Computed values

PBEsol predicts that a (110)-oriented surface of tetragonal intermetallic Zr2TiCu (P4/mmm) (4.3 Å film) has an E_vac − EF of 3.9 eV.
r2SCAN predicts that a (101)-oriented surface of tetragonal plutonium telluride (PuTe2) (P4/nmm) (7.8 Å film) has a net spin moment of 1.7 μ_B/atom.
PBEsol predicts that tetragonal intermetallic Ca4Zn3In (I4/mmm) has a lowest optical phonon frequency at Γ (imaginary shown as negative) of 50.60 cm⁻¹.
HSE06 gives FrRb4H5 (Immm) a lattice parameter a of 4.322 Å, a lattice constant b of 6.166 Å, a length of lattice vector c of 21.69 Å, a volumetric mass density of 3.275 g/cm^3, a mean nearest-neighbour (NN) spacing of 3.002 Å and a separation of the closest pair of atoms of 2.967 Å.
PET-OMAD-S (machine-learned potential) predicts that a Zn-for-Cd substitution (next to 3 S and 1 Se) in triclinic Cd6S4SeTe (P1) (1 in 24) has a substitutional energy of -0.1 eV.
GW (G₀W₀@r²SCAN) gives a P-for-N substitution in trigonal C6Cd2N6Ru (P-31m) (1 in 18) a calculated maximum gap around the Fermi energy of 3.804 eV and a calculated energy gap between occupied and unoccupied states of 3.804 eV.
r2SCAN gives neutral Ni on the Ti site in orthorhombic titanium cobalt nickel silicide (TiCo2NiSi2) (Pmn21) (24-atom cell, from the pure elements) a defect formation enthalpy ΔHf of 1.3 eV.
r2SCAN gives rhombohedral calcium iridium oxide (Ca4IrO6) (R-3c) a calculated maximum gap around the Fermi energy of 2.694 eV and a calculated energy gap between occupied and unoccupied states of 0.000 eV.
BEEF-vdW predicts that a Bi-for-Ni substitution in B2 MnNi (Pm-3m) (1 in 16) has a D(E) averaged from about 0.4 eV below to about 0.4 eV above EF of 0.728 states/eV per atom, a spin polarization near the Fermi level of -46.41 %, a net spin magnetisation per cell of 68.98 Bohr magnetons and a largest single-site spin moment (m_max) of 3.616 Bohr magnetons.
r2SCAN gives triclinic intermetallic ScNi2Zn10 (P-1) a D(E) averaged from about 0.4 eV below to about 0.4 eV above EF of 0.407 states/eV per atom.
r2SCAN gives monoclinic intermetallic Mo4Mn5CrFe2 (C2/m) a volumetric mass density of 9.389 g/cm^3, a mean nearest-neighbour (NN) spacing of 2.454 Å, a lattice parameter a of 8.017 Å, a lattice constant b of 4.651 Å, a length of lattice vector c of 8.264 Å and a β (conventional cell) of 109.3 °.
PBEsol predicts that a neutral Ar interstitial in monoclinic barium calcium telluride (Ba3CaTe4) (P2/c) (32-atom cell, from the pure elements) has a defect formation enthalpy ΔHf of 2.0 eV.
HSE06 predicts that a neutral In vacancy in Ti2InN (R3m) (28-atom cell, from the pure elements) (remark: doubtful: it includes the strain energy of another functional's geometry) has a defect formation enthalpy ΔHf of 1.8 eV.
HISS predicts that an isolated sheet of orthorhombic titanium sulfide (TiS3) (Cmcm) (2 layers) has an electron affinity χ of 4.6 eV.
HSE06 gives the (110) surface of Au5Ag4Zn4 (I4/m) (14.2 Å film) (remark: doubtful: it includes the strain energy of another functional's geometry) a specific surface energy of 1.0 J/m^2.
PBEsol predicts that CdZn2STe2 (I-4m2) (remark: without LO-TO splitting) has a highest optical phonon frequency at Γ of 255 cm⁻¹.
N12 predicts that Ge substituting for In (site 1 of 5) in In5GaPSb5 (Cm) (1 in 15) (remark: doubtful) has a substitutional energy of 0.5 eV.
HSE06 gives a (001)-oriented surface of orthorhombic intermetallic Pd6Au5Al (Immm) (6.2 Å film) a D(E) averaged from about 0.2 eV below to about 0.2 eV above EF of 0.253 states/eV per atom.
HSE06+D3 predicts that orthorhombic BrClH4Hg2N2 (Pmm2) has a Voigt–Reuss–Hill shear modulus of 9.87 GPa, a Young's modulus E in the Hill approximation of 26.85 GPa, a mixing enthalpy with respect to Pmma H2HgNCl and Pmma H2HgNBr of 3.268 meV atom⁻¹, a νH of 0.360, an aggregate compressional wave velocity VP of 2.805 km/s and an isotropic aggregate VS of 1.312 km/s.
HSE06 gives a (100)-oriented surface of tetragonal intermetallic MgZn2Al2 (I4/mmm) (9.7 Å film) an E_vac − EF of 4.2 eV.
r2SCAN gives a Bi-for-Ge substitution in trigonal Cu2GeSe3 (P31m) (1 in 6) a lattice parameter a of 6.888 Å, a length of lattice vector c of 6.514 Å, a mean dopant–neighbour distance over the 4 closest atoms of 2.830 Å and a relative change in mean atomic volume of 2.300 %.
GFN1-xTB (tight binding) gives orthorhombic calcium titanium oxide (CaTi2O4) (Cmcm) a D(E) averaged from about 0.4 eV below to about 0.4 eV above EF of 0.855 states/eV per atom.
HSE06 predicts that a (100)-oriented surface of orthorhombic strontium lead germanide (Sr2PbGe2) (Cmmm) (6.0 Å film) (remark: doubtful: it includes the strain energy of another functional's geometry) has a specific surface energy of 0.8 J/m^2.
r²SCAN+D3(BJ) predicts that an isolated sheet of monoclinic hafnium zirconium titanium sulfide (HfZr2TiS8) (P2) (1 layer) has a calculated bandgap energy of 1.1 eV.
SevenNet-0 (machine-learned potential) predicts that Sr3Pt4Zn4 (I-43m) has a formation enthalpy of -0.7 eV/atom.
rev-vdW-DF2 gives a S-for-Te substitution in trigonal zirconium ruthenium telluride (Zr6RuTe2) (P31m) (1 in 6) a D(E) averaged from about 0.4 eV below to about 0.4 eV above EF of 0.813 states/eV per atom.
PBEsol gives tetragonal intermetallic Hf5VRu4 (P4/mmm) (remark: not the ground state; doubtful) a formation enthalpy of -0.6 eV/atom.
PBEsol gives a B-for-C substitution in hexagonal C2PTa4Zn (P-6m2) (1 in 8) a D(E) averaged from about 0.4 eV below to about 0.4 eV above EF of 0.294 states/eV per atom.
HSE06 gives a Mg-for-Si substitution in CaF2-type CoSi2 (1 in 16) a D(E) averaged from about 0.4 eV below to about 0.4 eV above EF of 0.299 states/eV per atom.
r2SCAN predicts that an isolated sheet of Bi2S3Sb2Te3 has an electron affinity χ of 4.6 eV.
rev-vdW-DF2 gives IrPb4 (P4/nbm) a spectral reflectance at 589 nm of 61.83 %, an index of refraction at 589 nm of 2.949, an imaginary refractive index (589 nm) of 3.912, an index of refraction at 193 nm of 0.687 and an imaginary refractive index (193 nm) of 2.096.
r2SCAN predicts that tetragonal intermetallic SrSc4Ni5 (P4/mmm) has a lattice parameter a of 3.223 Å, a length of lattice vector c of 16.27 Å, a volumetric mass density of 5.511 g/cm^3, a mean nearest-neighbour (NN) spacing of 2.724 Å and a separation of the closest pair of atoms of 2.609 Å.